DFT results

We ran DFT (PBEsol) on NaPb (Pm3̄m) and found that its electronic DOS in a window of about ±0.2 eV centered on the Fermi energy is 0.422 states/eV per atom, its mean Fermi velocity ⟨vF⟩ is 11.85 10⁵ m/s and its ΔE relative to P4/mmm is 19.45 meV per atom. We ran DFT (PBE) on BaSrHfTiO₆ (Pmmm) (uniaxially strained by +1.5% along [001]) and found that its strain-induced change in total energy is 2.289 meV per atom and its uniaxial tensile stress (negative in compression) is 3.732 GPa. When NiAu (C2/m) (-1% biaxial strain in the (100) plane) is calculated with DFT (PBE), the cell volume per atom is 14 Å³ per atom. We ran DFT-LDA on Mo₂Rh₃ (P3̄m1) and found that its electronic DOS in a window of about ±0.2 eV centered on the Fermi energy is 1.318 states/eV per atom. We ran DFT-LDA on HfTa₂C₃ (Immm) ((001)-plane biaxial strain: -1%) and found that its electronic DOS in a window of about ±0.2 eV centered on the Fermi energy is 0.274 states/eV per atom, its strain-induced change in total energy is 5.434 meV per atom and its average in-plane stress (tensile positive) is -7.370 GPa. When TlGaS2 (P3m1) is calculated with MACE-MPA-0+D3(BJ) (machine-learned potential), the elastic stiffness constant C44 is 8.30 GPa and the Voigt-Reuss-Hill Poisson ratio ν_VRH is 0.254. When a free-standing 2D crystal of In₆Se₅S is calculated with GLLB-SC, the hole eff. mass (directional harmonic avg.) is 4.276 m₀. When MgCdGeSiO6 (R3) (-3% biaxial strain in the (0001) plane) is calculated with DFT (PBEsol), the CBM effective mass is 0.33 m₀. When PbSi₃ (C2/m) (at the lattice parameters of SnSi₃) is calculated with BLYP (remark: doubtful), the electronic DOS in a window of about ±0.2 eV centered on the Fermi energy is 0.034 states/eV per atom. When HfZr₃O₈ (R3̄m) is calculated with DFT (PBEsol), the CBM effective mass is 0.81 m₀. We ran PBE+D3(BJ) on W4SeS7 (Cm) and found that its hole eff. mass (directional harmonic avg.) is 0.657 m₀. When ZnGeO3 (C2/m) is calculated with DFT (PBE), the elastic-constant Debye temperature TD is 452.9 K. When PbSiC₂ (P3m1) ((0001)-plane biaxial strain: -2%) is calculated with DFT-LDA, the calculated energy gap is 1.2 eV. When a free-standing 2D crystal of ZrSSe (+1% in-plane biaxial strain) is calculated with optB88-vdW, the CBM effective mass is 0.48 m₀. When ScAl₂N₃ (P6₃mc) (strained +3.38% in shear between [11̄00] and [112̄0]) is calculated with HSEsol, the calculated smallest direct gap is 4.485 eV. When W₂AlN (P6₃/mmc) is calculated with DFT (PBE), the lattice parameter a is 2.836 Å, the c is 14.89 Å, the density is 13.09 g/cc, the mean nearest-neighbour distance is 2.341 Å, the shortest bond length from Al to its first coordination sphere is 2.799 Å and the maximum first-shell Al–neighbour separation r_max is 2.836 Å.